Computed values

DFT (PBEsol) run on Nb4MoGe3 [I4/mcm] (remark: without LO-TO splitting) finished: maximum zone-center phonon frequency (no LO-TO splitting) = 309 1/cm
DFT (PBEsol) run on tetragonal SrCoNiP2 [I-4m2] (remark: without LO-TO splitting) finished: maximum zone-center phonon frequency (no LO-TO splitting) = 360 1/cm
PET-MAD-S 1.6 (machine-learned potential) run on tetragonal SrMg2SnSi [I4mm] (remark: without LO-TO splitting) finished: maximum zone-center phonon frequency (no LO-TO splitting) = 307 1/cm
PET-OMat-S (machine-learned potential) run on tetragonal Mn4FePtNi4 [P4/m] (remark: without LO-TO splitting) finished: maximum zone-center phonon frequency (no LO-TO splitting) = 268 1/cm